Computed values

* bare amorphous Al2O3, Al atom (in C2H6Al; bonded to 2 C, and to 2 O of the surface) of reacted AlMe2Cl (split into C2H6Al (on Al and O) and Cl (on Al)), coverage 0.90 per nm²: r2SCAN ΔSCF on r2SCAN+rVV10 geometries (remark: not checked against measurements; one small patch, and a learned potential made the glass; other products may be lower) Al 2p3/2 binding energy shift relative to Al bonded to 2 C and Cl in gas-phase AlMe2Cl -0.43 eV, initial-state part of the Al 2p3/2 shift (relative to Al bonded to 2 C and Cl in gaseous AlMe2Cl) 0.52 eV, final-state (screening) part of the Al 2p3/2 shift (relative to Al bonded to 2 C and Cl in gaseous AlMe2Cl) -0.95 eV